At the r2SCAN+rVV10 level, the reaction Ru(EtCp)* + H2 → RuH* + EtCpH on amorphous Ta2O5 carrying chemisorbed O-Ru(EtCp)* (from Ru(EtCp)(NC4H4) + O-H*, pyrrole eliminated), 4.7 OH per nm² (slab cell with a surface area of 1.27 nm²) (remark: one patch of a glass that a learned potential made; the slab has a lower form) shows a Bader atomic charge of the Ru atom taking part in the reaction, at the transition state of 0.83 e.

At the ωB97M-V//r2SCAN+rVV10 level, the reaction O-H* + Hf(NO3)4 → O-Hf(NO3)3* + HNO3 at a full inhibitor layer of (dimethylamino)trimethylsilane (bound by SiMe3(NMe2) + H* → SiC3H9* + C2H7N; 2.5 per nm²), less one molecule per cell, on amorphous HfO2 with 6.7 OH/nm² (slab cell with a surface area of 1.19 nm²) (remark: not checked against measurements; one patch of a glass that a learned potential made) shows a reaction energy including product desorption, relative to the separated reactants of -1.41 eV.

At the transition-state theory on HSE06-D3(BJ)//r2SCAN+rVV10 level, MoCl5 adsorbed on (OH + H)/Si(100)-(2×1) (1 OH and 1 H per dimer, all OH on the same side of the row) (at a gas pressure of 10 Pa, in a 1.18 nm² simulation cell) (remark: not checked against measurements; a lower, reacted state exists; includes a surface proton's move) shows a log10 θeq of the intact molecule at 250 °C, neglecting reactions of 0.0.

According to r2SCAN+rVV10, the reaction [C4H9O3P]H* + Hf(NMe2)4 → [C4H9O3P]Hf(NMe2)3* + HNMe2 (Hf(NMe2)4 = tetrakis(dimethylamido)hafnium) at a full inhibitor layer of butylphosphonic acid (bound by BuPO3H2 + OH* → PC4H10O3* + H2O; 3.4 per nm²), less one molecule per cell, on amorphous MoO3 with 4.1 OH per nm² (a model of molybdenum's native oxide) (1.46 nm² cell) (remark: not checked against measurements; its electronic state is in doubt; may be too low, as electrons probably enter the slab's coarsely sampled conduction band; one patch of a glass that a learned potential made; the reference layer relaxed to a lower form) has a reaction energy including product desorption, relative to the separated reactants of -2.04 eV.

According to rev-vdW-DF2//r2SCAN+rVV10, tricarbonyl(trimethylenemethane)ruthenium adsorbed on a full inhibitor layer of (dimethylamino)trimethylsilane (bound by SiMe3(NMe2) + H* → SiC3H9* + C2H7N; 2.3 per nm²) on hydroxylated rutile SnO2(110), with 4.7 terminal OH and 4.7 bridging OH per nm² (1.29 nm² cell) (remark: not checked against measurements; sensitive to the slab's thickness) has a ΔE_ads for the molecularly adsorbed state (negative = stable) of -0.34 eV.

At the transition-state theory on r2SCAN+rVV10 level, the reaction [C4H9S]* + MoCl5 → Cl* + [C4H9S]MoCl4 at a full inhibitor layer of butanethiol (bound by BuSH → C4H9S* + ½ H2; 5.9 per nm²), less one molecule per cell, on pristine Cu(100) (at a gas pressure of 10 Pa, in a 1.01 nm² simulation cell) (remark: not checked against measurements; from a constrained structure, not a true saddle; the adsorbed precursor is ionized, so this holds only at about one per cell; the reference layer relaxed to a lower form; the top may be a constrained point on the way into the layer; with estimated vibrations) shows a kB T² d ln k/dT for the reaction from the adsorbed state at 400 °C of 0.53 eV, a log10 of the frequency factor for reaction of the adsorbed molecule in s⁻¹ at 400 °C of 12.2 and a common logarithm of the forward reaction rate coefficient (per second, from the adsorbed state) at 400 °C of 8.2.

According to transition-state theory on rev-vdW-DF2//r2SCAN+rVV10, the reaction O-H* + MoCl5 → O-MoCl4* + HCl at a full inhibitor layer of phenol (bound by phenol + OH* → C6H5O* + H2O; 4.1 per nm²), less one molecule per cell, on amorphous SiO2 with 4.1 OH per nm² (1.45 nm² cell, gas at 10 Pa) (remark: not checked against measurements; one patch of a glass that a learned potential made; the slab has a lower form; with estimated vibrations) has a log10(net TOF / s⁻¹) at 250 °C, without competing reactions of -17.9, a log10(net TOF / s⁻¹) at 400 °C, without competing reactions of -14.0 and a log10(net TOF / s⁻¹) at 550 °C, without competing reactions of -11.5.

At the transition-state theory on rev-vdW-DF2//r2SCAN+rVV10 level, the reaction Ru(EtCp)2 → C14H17Ru* + H* (by C-H scission; Ru(EtCp)2 = bis(ethylcyclopentadienyl)ruthenium) at a full inhibitor layer of octylphosphonic acid (bound by OctPO3H2 → PC8H18O3* + ½ H2; 5.7 per nm²), less one molecule per cell, on pristine Ru(0001) (at a gas pressure of 10 Pa, in a 1.57 nm² simulation cell) (remark: not checked against measurements; from a constrained structure, not a true saddle; the final products' energy is unknown; the reference layer relaxed to a lower form; with estimated vibrations) shows a log10(net TOF / s⁻¹) at 150 °C, without competing reactions of -37.6, a log10(net TOF / s⁻¹) at 250 °C, without competing reactions of -30.7 and a log10(net TOF / s⁻¹) at 350 °C, without competing reactions of -26.0.

At the transition-state theory on r2SCAN+rVV10 level, the reaction MoO2Cl2 → MoO2Cl* + Cl* at a full inhibitor layer of benzenethiol (bound by PhSH → C6H5S* + ½ H2; 2.0 per nm²) on pristine Mo(110) (at a gas pressure of 10 Pa, in a 1.54 nm² simulation cell) (remark: not checked against measurements; the inhibitors move aside, over an unknown barrier; with estimated vibrations) shows a log10(net TOF / s⁻¹) at 250 °C, without competing reactions of 4.2, a log10(net TOF / s⁻¹) at 400 °C, without competing reactions of 4.2 and a log10(net TOF / s⁻¹) at 550 °C, without competing reactions of 4.1.

According to transition-state theory on r2SCAN+rVV10 (no better than guessing on published processes), the initial uptake of pentakis(dimethylamido)tantalum with no inhibitor on native-oxide-model Ru(0001) (disordered RuO2 layer, 3.8 OH per nm²) paired against amorphous SiO2 with an OH coverage of 4.1 nm⁻² (10 Pa precursor partial pressure) (remark: this method missed its lab check on sticking probabilities; first steps on ideal surfaces, not a film's selectivity; one patch of a glass that a learned potential made; the slab has a lower form; this approach missed its lab check on selectivity; uptake on oxidised Ru may be too high) has a log₁₀ of the uptake selectivity ratio, oxidized Ru over SiO2, at 150 °C of 0.0, a log₁₀ of the uptake selectivity ratio, oxidized Ru over SiO2, at 250 °C of 0.0 and a log₁₀ of the uptake selectivity ratio, oxidized Ru over SiO2, at 350 °C of 0.0.

According to transition-state theory on optB88-vdW//r2SCAN+rVV10, HfCl4 adsorbed on a full inhibitor layer of 1-octanethiol (bound by OctSH → C8H17S* + ½ H2; 6.1 per nm²), less one molecule per cell, on pristine W(110) (at a gas pressure of 10 Pa, in a 1.48 nm² simulation cell) (remark: not checked against measurements; with estimated vibrations) has a log10 θeq of the intact molecule at 250 °C, neglecting reactions of -9.4.

At the r2SCAN+rVV10 level, the reaction C2F3O2* + H2 → CF3COOH + H* at a full inhibitor layer of CF3COOH (bound by CF3COOH → C2O2F3* + ½ H2; 5.6 per nm²) on bare TiN(100) (1.78 nm² cell) (remark: this method missed its lab check on layers' densities and losses; a higher saddle may lie on the way) shows an energy barrier with respect to the adsorbed state of 1.57 eV and an energy of the transition state with respect to the separated reactants of 1.54 eV.

According to transition-state theory on HSE06-D3(BJ)//r2SCAN+rVV10, HfCl4 adsorbed on a full inhibitor layer of (3-aminopropyl)triethoxysilane (bound by APTES → SiC9H22NO3* + H*; 1.7 per nm²) on NH2/NH-terminated amorphous Si3N4 (4.3 NH2/nm², 4.3 NH/nm²) (slab cell with a surface area of 1.16 nm²) (remark: not checked against measurements; one patch of a glass that a learned potential made; the reference layer relaxed to a lower form; the slab has a lower form; with estimated vibrations) has an Arrhenius E_des for intact molecular desorption at 250 °C of 2.12 eV, a log10[k_des,mol (s⁻¹)] at 150 °C of -8.1, a log10[k_des,mol (s⁻¹)] at 250 °C of -3.3 and a log10[k_des,mol (s⁻¹)] at 350 °C of 0.0.

According to r2SCAN+rVV10, the reaction Si2H6 → SiH2(SiH3)* + H* (with one of the surface's OH pulled off it and onto the Si, so that the unit has no bond to the surface) on amorphous Al2O3 with 7.2 OH per nm² (1.11 nm² cell) (remark: this method missed its lab check on barriers; a lower path may exist; one patch of a glass that a learned potential made; the saddle may be that of another motion; the slab has a lower form) has an energy of the transition state with respect to the separated reactants of 0.77 eV.

At the transition-state theory on optB88-vdW//r2SCAN+rVV10 level, (tert-butyl)phosphine adsorbed on dimerized (100) face of Si0.5Ge0.5 (2×1 reconstruction, every dimer atom singly Cl-terminated) (at a gas pressure of 10 Pa, in a 1.22 nm² simulation cell) (remark: not checked against measurements; a lower, reacted state exists; one random arrangement of the alloy) shows a log10 θeq of the intact molecule at 250 °C, neglecting reactions of -10.3.

At the transition-state theory on r2SCAN+rVV10 level, the reaction MoCl5 → MoCl4* + Cl* on clean c-TaN(100), distorted (at a gas pressure of 10 Pa, in a 1.54 nm² simulation cell) (remark: this method missed its lab check on sticking probabilities; a structure isn't fully relaxed; from a constrained structure, not a true saddle; includes a rearrangement of the surface; its electronic state is in doubt; the ideal slab's distortion is peculiar to this cell; the product can fall back, so it assumes a further step that takes 1 s; with estimated vibrations) shows a log10(net TOF / s⁻¹) at 150 °C, without competing reactions of 1.7, a log10(net TOF / s⁻¹) at 250 °C, without competing reactions of 2.1, a log10(net TOF / s⁻¹) at 350 °C, without competing reactions of 1.7 and a log10(net TOF / s⁻¹) at 450 °C, without competing reactions of 1.4.

At the transition-state theory on optB88-vdW//r2SCAN+rVV10 level, the reaction [C6H5N]H* + HfCl4 → [C6H5N]HfCl3* + HCl at a full inhibitor layer of aniline (bound by aniline → C6H6N* + ½ H2; 2.4 per nm²) on pristine Ta(110) (at a gas pressure of 10 Pa, in a 1.23 nm² simulation cell) (remark: not checked against measurements; with estimated vibrations) shows a kB T² d ln k/dT for the reaction from the adsorbed state at 250 °C of 1.27 eV, a common logarithm of the forward reaction rate coefficient (per second, from the adsorbed state) at 250 °C of 0.9 and a log10 of the reaction probability per surface collision at 250 °C of -8.9.

At the HSE06-D3(BJ)//r2SCAN+rVV10 level, tetrakis(dimethylamido)hafnium adsorbed on (0001) facet of hexagonal La2O3 bearing 10.0 hydroxyl (OH) groups per square nanometer (slab cell with a surface area of 1.20 nm²) (remark: not checked against measurements; includes a rearrangement of the surface; the slab has a lower form; the surface has many forms, and lower ones may exist) shows a ΔE_ads for the molecularly adsorbed state (negative = stable) of -2.25 eV.

At the rev-vdW-DF2//r2SCAN+rVV10 level, the reaction Hf(NEtMe)4 → C12H31HfN4* + H* (by C-H scission; Hf(NEtMe)4 = tetrakis(ethylmethylamido)hafnium) on pristine TiC(100) (slab cell with a surface area of 1.21 nm²) (remark: r2SCAN+rVV10 missed its lab check on barriers; crowded by its periodic images) shows an energy barrier with respect to the adsorbed state of 1.09 eV and an energy of the transition state with respect to the separated reactants of -1.02 eV.

According to transition-state theory on optB88-vdW//r2SCAN+rVV10, tetrakis(dimethylamido)hafnium adsorbed on a full inhibitor layer of acetylacetone (enol) (bound by Hacac + OH* → C5H7O2* + H2O; 2.5 per nm²) on non-crystalline RuO2 skin on Ru(0001) carrying 3.8 OH groups per nm² (native oxide of ruthenium, modelled) (slab cell with a surface area of 1.57 nm²) (remark: not checked against measurements; its electronic state is in doubt; one patch of a glass that a learned potential made; with estimated vibrations) has an Arrhenius E_des for intact molecular desorption at 250 °C of 1.60 eV, a log10[k_des,mol (s⁻¹)] at 150 °C of 3.1, a log10[k_des,mol (s⁻¹)] at 250 °C of 6.8 and a log10[k_des,mol (s⁻¹)] at 350 °C of 9.2.